{"formula": "Sr4Cr3O10", "sg": "I4/mmm", "case": "-1.6% biaxial strain in the (001) plane", "xc": "r²SCAN", "remark": "not the ground state", "lattice strain perpendicular to the (001) planes [%]": 1.504}